{"compound": "film of CaSe(100) [Fm-3m] on RuSb2(101) [Pnnm]", "method": "r2SCAN+rVV10", "work per unit area to separate the interface into two free surfaces [J/m2]": 0.661, "minimum interfacial distance [Å]": 2.79, "interface dipole Δ [eV]": -1.35}
{"compound": "film of LaBi(100) [Fm-3m] on CdF2(111) [Fm-3m]", "method": "r2SCAN+rVV10", "minimum interfacial distance [Å]": 2.36, "interface dipole Δ [eV]": -0.898}
{"compound": "film of Ta(100) [Im-3m] on GaN(10-10) [P63mc]", "method": "r2SCAN+rVV10", "minimum interfacial distance [Å]": 2.11, "interface dipole Δ [eV]": -0.108}
{"compound": "MgF2(100) [P42/mnm] covered by Dy(0001) [P63/mmc]", "method": "r2SCAN+rVV10 with HSE06 band edges", "remark": "this method failed a lab check: a barrier's change between two metals on one substrate; 4f levels left out", "electron injection barrier [eV]": 1.93, "hole injection barrier [eV]": 7.70}